Simulation summary

When N-site O next to Si-site Mg in beta-silicon nitride (P6₃/m) (charge +1, spin 1, on the N site with 3 Si at a mean 1.74 Å, about C1 symmetry, nucleus: Si with 4 N at 1.71 to 1.74 Å, 4.12 Å from the atom with the most spin) is calculated with DD-PBE0 on HSE06 geometries (remark: the isotropic part lacks core polarization), the isotropic ²⁹Si hyperfine parameter A_iso is 13.4 MHz and the anisotropic ²⁹Si hyperfine constant b (A∥ = a + 2b) is 0.24 MHz.